Calculated properties

SnCl$_{4}$ adsorbate on the clean (0001) surface of cobalt, coverage 1.19 per nm², reacted: split into Sn (on Co) and 4 × Cl (on Co), 4 Sn-Cl bonds opened / rev-vdW-DF2 / shortest bond from adsorbate Sn to surface Co: 2.53 Å